At the PBEsol level, the (100) surface of MnCu4S5 (I-4) (8.1 Å film) shows an average DOS within approximately ±0.2 eV of the Fermi level of 0.341 states/eV per atom, a DOS spin polarization near E_F of 57.35 % and a largest local spin magnetic moment μ_spin of 1.233 Bohr magnetons.
At the PBEsol level, the (110) face of Mn-Co-Ga compound MnCo3Ga4 (P4/mmm) (5.9 Å slab) shows an average DOS within approximately ±0.2 eV of the Fermi level of 0.881 states/eV per atom and a largest local spin magnetic moment μ_spin of 3.211 Bohr magnetons.